{"compound": "4H-silicon carbide", "system": "Co_Si defect, 4H phase, 1×10²⁰ cm⁻³ defects on Si h sites, charge state +1, without free-carrier scattering, orientationally averaged", "method": "HSE06 (partly with r2SCAN force constants) + T-matrix and Boltzmann transport", "remark": "the same calculation in r2SCAN missed its lab check on dopants that give free carriers; the defect's scattering is probably a little low; from a small supercell, whose images affect the defect strongly", "suppression of the phonon thermal conductivity at 300 K [%]": 47, "defect-induced thermal resistivity at 300 K [m K/kW]": 1.8}